crystal	space group	system	method	volume [Å^3/atom]
lithium tetrahydrogallate	I41/a	-	r2SCAN meta-GGA	9.8
Hg8PtMg	P4/mmm	non-spin-polarized	r2SCAN meta-GGA	22.7